| crystal | space group | case | functional | remark | result |
|---|---|---|---|---|---|
| YAu2Tl | Fm-3m | 1.5 GPa | r2SCAN | - | lattice constant a 7.004 Å; density 13.29 g/cm³; mean distance to the nearest neighbour 3.033 Å; shortest distance from Tl to its first shell of neighbours 3.033 Å; longest distance from Tl to its first shell of neighbours 3.033 Å; change in volume -1.704 % |
| CaGe3Se2S2 | P4/mmm | at the lattice parameters of CaSn3Se2S2 | PBEsol | doubtful: the gap is so narrow that the bands may be inverted | electron effective mass 0.15 electron masses |
| ScBa2NbO6 | P4/mmm | biaxial ε∥ = +1.6%, (001) plane | r2SCAN | - | energy relative to the unstrained cell 7.060 meV/atom; mean in-plane stress, positive in tension 5.155 GPa |
| hexagonal HgO | - | - | r2SCAN+rVV10 | - | hole mass (harmonic mean over directions) 1.525 m_e |
| Be | P6_3/mmc | biaxial ε∥ = -0.8%, (0001) plane | PBE | - | density of states within about 0.2 eV of the Fermi level 0.052 states/eV per atom; energy relative to the unstrained cell 1.239 meV/atom; mean in-plane stress, positive in tension -3.248 GPa |
| LiInO2 | P4/nmm | - | PBE+D3(BJ) | without LO-TO splitting | highest zone-center phonon 701 cm⁻¹ |
| MoGeSi | I4mm | - | PBEsol | - | elastic constant C33 432.5 GPa; elastic constant C44 181.2 GPa |
| ordered Mg1.5Cd0.5NI | Cmm2 | +2.4% strain applied along the [010] axis | PBEsol | - | longest distance from Mg to its first shell of neighbours 2.062 Å; mean transverse strain -0.615 % |
| H4NF | P63mc | -0.5% biaxial strain in the (0001) plane | LDA | - | electron effective mass 0.62 electron masses |
| Hf3S4Se2 | P-3m1 | applied [0001]–[1-100] shear of +2.25% | r2SCAN+rVV10 | - | calculated smallest direct gap 1.261 eV |
| BaZn2 | Imma | biaxial ε∥ = -1%, (001) plane | PET-MAD-S 1.6 (machine-learned potential) | - | volume 27.6 Å³ per atom |
| K2ZnSiSe4 | I-4 | - | HSE06@PBE | - | calculated smallest direct gap 3.071 eV |